## abstraction reaction NbF5 + SiH3 → NbF4 + SiH3F in the gas phase
CCSD(T)//ωB97X-D3(BJ) results
remark: the same calculation in ωB97M-V missed its lab check on activation energies; its basis overbinds saddles with such heavy atoms, so the barrier is probably too low
ΔH‡ (298 K, doublet path, vs. separated reactants): 4.6 kJ/mol

## gas-phase reaction AlF3 + H2O → AlF2(OH) + HF
ωB97M-V//PBE0-D3(BJ) results
remark: not checked against measurements; the saddle lies below the separated products; the barrier from the reactants' complex may be much higher
enthalpy of activation, ΔH‡, at T = 298 K for a single step, with separated reactants as the zero of enthalpy: 12.4 kJ/mol
one-step Gibbs free energy barrier at 298 K and 1 bar relative to the separated reactants: 49 kJ/mol
one-step Gibbs free energy barrier at 500 K and 1 bar relative to the separated reactants: 76 kJ/mol
one-step Gibbs free energy barrier at 700 K and 1 bar relative to the separated reactants: 101 kJ/mol

## gas-phase reaction AsH2(tBu) + NH3 → AsH(tBu)(NH2) + H2
ωB97M-V//PBE0-D3(BJ) results
remark: not checked against measurements; the barrier from the reactants' complex may be much higher
enthalpy of activation, ΔH‡, at T = 298 K for a single step, with separated reactants as the zero of enthalpy: 229.2 kJ/mol
one-step Gibbs free energy barrier at 298 K and 1 bar relative to the separated reactants: 275 kJ/mol
one-step Gibbs free energy barrier at 500 K and 1 bar relative to the separated reactants: 307 kJ/mol
one-step Gibbs free energy barrier at 700 K and 1 bar relative to the separated reactants: 339 kJ/mol

## gas-phase reaction HfI4 + NH3 → HfI3(NH2) + HI
ωB97M-V//PBE0-D3(BJ) results
remark: not checked against measurements; the barrier from the reactants' complex may be much higher
enthalpy of activation, ΔH‡, at T = 298 K for a single step, with separated reactants as the zero of enthalpy: 69.9 kJ/mol
one-step Gibbs free energy barrier at 298 K and 1 bar relative to the separated reactants: 108 kJ/mol
one-step Gibbs free energy barrier at 500 K and 1 bar relative to the separated reactants: 134 kJ/mol
one-step Gibbs free energy barrier at 700 K and 1 bar relative to the separated reactants: 160 kJ/mol

## the gas-phase reaction TiHI3 → TiI2 + HI
ωB97M-V//PBE0-D3(BJ) results
remark: not checked against measurements; the functionals disagree widely; spin-contaminated; the products need a change of spin
enthalpy of activation, ΔH‡, at T = 298 K for one step: 159.2 kJ/mol
one-step activation free energy at 298 K and 1 bar: 151 kJ/mol
one-step activation free energy at 500 K and 1 bar: 146 kJ/mol
one-step activation free energy at 700 K and 1 bar: 142 kJ/mol

## gas-phase reaction HfCpCl3 + cyclo[NHSiH2NHSiH2] → Hf(cyclo[NSiH2NHSiH2])CpCl2 + HCl, second reactant: a molecular model of a silazane ring of two Si; surface modeled: silicon nitride
PW6B95-D3(BJ)//ωB97X-D3(BJ) results
remark: not checked against measurements; the saddle lies below the separated products; a structure keeps a stray imaginary mode; a lower saddle may exist
enthalpic barrier at 298 K from infinitely separated reactants along the singlet reaction path: 50.1 kJ/mol

## the gas-phase reaction InH2(OMe) → InH3 + HCHO
PBE0-D3(BJ) results
remark: not checked against measurements; the saddle lies below the separated products
enthalpy of activation, ΔH‡, at T = 298 K for one step: 119.9 kJ/mol
entropy of activation at 298 K and 1 bar (one step): -9 J/(mol K)

## the gas-phase reaction AlCl2(NHEt) → AlHCl2 + HN=CHMe
ωB97M-V//PBE0-D3(BJ) results
remark: not checked against measurements; the saddle lies below the separated products
enthalpy of activation, ΔH‡, at T = 298 K for one step: 143.5 kJ/mol
one-step activation free energy at 298 K and 1 bar: 147 kJ/mol
one-step activation free energy at 500 K and 1 bar: 149 kJ/mol
one-step activation free energy at 700 K and 1 bar: 151 kJ/mol

## gas-phase reaction YCp3 + HF → YCp2F + CpH
r2SCAN-D4//PBE0-D3(BJ) results
remark: not checked against measurements; the saddle lies below the separated products; the reactants first form a complex; the barrier from the reactants' complex may be much higher
enthalpy of activation, ΔH‡, at T = 298 K for a single step, with separated reactants as the zero of enthalpy: -47.0 kJ/mol

## gas-phase reaction V(NMe2)4 → VH(NMe2)3 + MeN=CH2
PBE0-D3(BJ) results
remark: not checked against measurements
enthalpy of activation, ΔH‡, at T = 298 K for one step: 211.6 kJ/mol
entropy of activation at 298 K and 1 bar (one step): -1 J/(mol K)

## gas-phase reaction Al(OEt)3 → Al(OH)(OEt)2 + C2H4
PBE0-D3(BJ) results
remark: not checked against measurements
enthalpy of activation, ΔH‡, at T = 298 K for one step: 262.0 kJ/mol
entropy of activation at 298 K and 1 bar (one step): 15 J/(mol K)

## the gas-phase reaction IrCl(CO)2 + H2 → IrH(CO)2 + HCl
PBE0-D3(BJ) results
remark: not checked against measurements; the saddle lies below the separated products; oxidative addition wasn't searched
enthalpy of activation, ΔH‡, at T = 298 K for a single step, with separated reactants as the zero of enthalpy: 37.1 kJ/mol
entropy of activation at 298 K and 1 bar (elementary step, from separated reactants): -107 J/(mol K)

## gas-phase reaction Si(nPr)(OMe)3 + H2O → Si(OH)(OMe)3 + C3H8
PBE0-D3(BJ) results
remark: not checked against measurements; the barrier from the reactants' complex may be much higher
enthalpy of activation, ΔH‡, at T = 298 K for a single step, with separated reactants as the zero of enthalpy: 155.1 kJ/mol
entropy of activation at 298 K and 1 bar (elementary step, from separated reactants): -185 J/(mol K)

## gas-phase reaction Sb(SiMe3)3 + NH3 → Sb(SiMe3)2(NH2) + SiHMe3
ωB97M-V//PBE0-D3(BJ) results
remark: not checked against measurements; the barrier from the reactants' complex may be much higher
enthalpy of activation, ΔH‡, at T = 298 K for a single step, with separated reactants as the zero of enthalpy: 242.5 kJ/mol
one-step Gibbs free energy barrier at 298 K and 1 bar relative to the separated reactants: 283 kJ/mol
one-step Gibbs free energy barrier at 500 K and 1 bar relative to the separated reactants: 312 kJ/mol
one-step Gibbs free energy barrier at 700 K and 1 bar relative to the separated reactants: 341 kJ/mol

## gas-phase reaction Ru(cyclo[CHCHCHCHN])(EtCp) + Si(OH)(NH2)3 → Ru(OSi(NH2)3)(EtCp) + cyclo[CHCHCHCHNH], second reactant: a molecular model of a silanol on nitride; surface modeled: silicon nitride
ωB97M-V//ωB97X-D3(BJ) results
remark: not checked against measurements; the saddle lies below the separated products; another of the model's groups binds in the highest saddle, which may lie too low; part of the path wasn't followed, so the barrier may be higher
enthalpic barrier at 298 K from infinitely separated reactants along the singlet reaction path: 72.2 kJ/mol

## gas-phase abstraction Rh(MeCp)(chd) + H → Rh(cyclo[C(CH2)CHCHCHCH])(chd) + H2, chd: 1,3-cyclohexadiene
ωB97M-V//ωB97X-D3(BJ) results
remark: this method missed its lab check on activation energies
ΔH‡ (298 K, doublet path, vs. separated reactants): 27.4 kJ/mol

## gas-phase reaction SiH2(CH3)2 → SiHCH3 + CH4
CCSD(T)//PBE0-D3(BJ) results
remark: the same calculation in ωB97M-V missed its lab check on main-group barriers
ΔH‡ at 298 K for one step: 308.4 kJ/mol

## gas-phase reaction AlEt3 + HF → AlEt2F + C2H6
CCSD(T)//PBE0-D3(BJ) results
remark: not checked against measurements; the reactants first form a complex; the barrier from the reactants' complex may be much higher
enthalpy of activation, ΔH‡, at T = 298 K for a single step, with separated reactants as the zero of enthalpy: -22.3 kJ/mol

## gas-phase reaction Cu(Me-amd)2 + H2O → Cu(OH)(Me-amd) + HMe-amd, Me-amd: N,N'-dimethylacetamidinato
ωB97M(2)//PBE0-D3(BJ) results
remark: not checked against measurements; the saddle lies below the separated products; the reactants first form a complex; the barrier from the reactants' complex may be much higher
enthalpy of activation, ΔH‡, at T = 298 K for a single step, with separated reactants as the zero of enthalpy: -2.3 kJ/mol

## gas-phase reaction Al(CH3O)Cl2 → AlHCl2 + HCHO
r2SCAN-D4//PBE0-D3(BJ) results
remark: the same calculation in ωB97M-V missed its lab check on main-group barriers; the saddle lies below the separated products
ΔH‡ at 298 K for one step: 173.8 kJ/mol

## gas-phase reaction SeBr2 + NH3 → SeBr(NH2) + HBr
ωB97M-V//PBE0-D3(BJ) results
remark: not checked against measurements; the barrier from the reactants' complex may be much higher
enthalpy of activation, ΔH‡, at T = 298 K for a single step, with separated reactants as the zero of enthalpy: 31.0 kJ/mol
one-step Gibbs free energy barrier at 298 K and 1 bar relative to the separated reactants: 76 kJ/mol
one-step Gibbs free energy barrier at 500 K and 1 bar relative to the separated reactants: 108 kJ/mol
one-step Gibbs free energy barrier at 700 K and 1 bar relative to the separated reactants: 140 kJ/mol

## the gas-phase reaction Hf(OMe)3(OtBu) → Hf(OH)(OMe)3 + Me2C=CH2
PBE0-D3(BJ) results
remark: not checked against measurements
enthalpy of activation, ΔH‡, at T = 298 K for one step: 247.3 kJ/mol
entropy of activation at 298 K and 1 bar (one step): 5 J/(mol K)

## gas-phase reaction Ru(chd)(CO)2 + Si(OH)3(Si(OH)3) → Ru(Si(OH)3)2(chd)(CO)2, second reactant: a molecular model of an oxygen vacancy, which is an Si-Si bond; surface modeled: silica; chd: 1,3-cyclohexadiene
ωB97M-V//ωB97X-D3(BJ) results
remark: not checked against measurements
enthalpic barrier at 298 K from infinitely separated reactants along the singlet reaction path: -22.1 kJ/mol

## gas-phase reaction SiF(CH3)3 → Si(CH2)(CH3)2 + HF
r2SCAN-D4//PBE0-D3(BJ) results
remark: the same calculation in ωB97M-V missed its lab check on main-group barriers; the saddle lies below the separated products
ΔH‡ at 298 K for one step: 331.2 kJ/mol

## the gas-phase abstraction Zn(CH3)2 + H → Zn(CH2)(CH3) + H2
PBE0-D3(BJ)//ωB97X-D3(BJ) results
remark: the same calculation in ωB97M-V missed its lab check on activation energies
ΔH‡ (298 K, doublet path, vs. separated reactants): 21.4 kJ/mol

## gas-phase reaction GaMe2(nBu) → GaHMe2 + C4H8, C4H8: 1-butene
PBE0-D3(BJ) results
remark: the same calculation in ωB97M-V missed its lab check
enthalpy of activation, ΔH‡, at T = 298 K for one step: 131.3 kJ/mol
entropy of activation at 298 K and 1 bar (one step): -11 J/(mol K)

## gas-phase reaction Sn(OtBu)4 + NH3 → Sn(NH2)(OtBu)3 + tBuOH
r2SCAN-D4//PBE0-D3(BJ) results
remark: not checked against measurements; the saddle lies below the separated products; the barrier from the reactants' complex may be much higher
enthalpy of activation, ΔH‡, at T = 298 K for a single step, with separated reactants as the zero of enthalpy: 20.8 kJ/mol

## the gas-phase ligand exchange WF6 + SiH2Cl2 → WClF5 + SiH2ClF
ωB97M-V//ωB97X-D3(BJ) results
remark: not checked against measurements
enthalpic barrier at 298 K from infinitely separated reactants along the singlet reaction path: 118.3 kJ/mol

## gas-phase reaction GaH2(NHMe) → GaH3 + HN=CH2
r2SCAN-D4//PBE0-D3(BJ) results
remark: not checked against measurements; the saddle lies below the separated products
enthalpy of activation, ΔH‡, at T = 298 K for one step: 144.7 kJ/mol

## the gas-phase ligand exchange SiH2Cl2 + Zn(C2H5)2 → SiHCl2CH2CH3 + ZnH(C2H5)
r2SCAN-D4//ωB97X-D3(BJ) results
remark: not checked against measurements
enthalpic barrier at 298 K from infinitely separated reactants along the singlet reaction path: 86.5 kJ/mol

## gas-phase reaction Al(EtCp)(CH3)2 → Al(CH3)3 + cyclo[C(CH2)CHCHCHCH]
rev-vdW-DF2//PBE0-D3(BJ) results
remark: the same calculation in ωB97M-V missed its lab check on main-group barriers; a bond opens before this saddle, over an unknown barrier
ΔH‡ at 298 K for one step: 159.8 kJ/mol

## gas-phase reaction W(OiPr)6 + H2O → W(OH)(OiPr)5 + iPrOH
r2SCAN-D4//PBE0-D3(BJ) results
remark: not checked against measurements; the barrier from the reactants' complex may be much higher
enthalpy of activation, ΔH‡, at T = 298 K for a single step, with separated reactants as the zero of enthalpy: 76.9 kJ/mol